crystal  space group  functional  transverse speed of sound in a polycrystal [km/s]  elastic Debye temperature [K]
cubic MgZnAl₄O₈  F4̄3m  MACE-MPA-0 (machine-learned potential)  4.992  775.5